Within r2SCAN, the Mn-Ti complex formed by replacing two Cu atoms with one Mn and one Ti in copper (Cu) [Fm-3m, no. 225] (separated by 3.56 Å, their lattice sites by 3.57 Å, 4 host atoms adjacent to both, 108-site supercell) is found to have a shortest Ti-Cu distance of 2.57 Å and a displacement of Ti off the lattice site of 0.01 Å.
solid Zr2(NMe2)8 (hypothetical molecular crystal isostructural with its hafnium counterpart, space group C2/c, 2 formula units per primitive cell) was studied in rev-vdW-DF2 (remark: this method missed its lab check on differences between like compounds; melting and decomposition are ignored; this method overstates metal-organics' vapor pressures, on average over tenfold; a very soft mode may overstate the entropy and pressure; this functional's sublimation energies depend on the pseudopotentials), where its log10 of the vapor pressure in Pa (-25 °C) equals -0.8.
Within r2SCAN+rVV10, the reaction Ge-Ge + H2O → Ge-OH + H-Ge of one molecule with one Ge-Ge bond in vitreous GeSe (final state, representative 2.47 Å Ge–Ge bond, attacked Ge with 2 Se + 2 Ge neighbours, leaving Ge with 2 Se + 2 Ge neighbours at 91°, 102°, 151° to the bond) (remark: a learned potential made the glass) is found to have a Bader charge of the attacked Ge of 1.01 e, a Bader charge of the leaving Ge of 0.87 e, a Bader charge of the molecule's O of -1.24 e and a Bader charge of the transferred H of -0.24 e.
Tungsten on the hafnium site next to carbon on the oxygen site in monoclinic hafnium oxide [P2₁/c, no. 14] (charge -1, spin 1/2, on the O site with 4 Hf at a mean 2.20 Å, about C1 symmetry, nucleus: W with 1 C at 1.85 Å and 6 O at 2.00 to 2.71 Å, part of the defect and with the most spin) was studied in DD-PBE0 on HSE06 geometries (remark: transition-metal guests' couplings missed their lab check; much of the isotropic part may be the PAW potential's error; the PAW potential made test molecules' isotropic parts too large; the orbital term is left out, and may be large; the isotropic part lacks core polarization), where its isotropic ¹⁸³W hyperfine coupling a equals -233 MHz.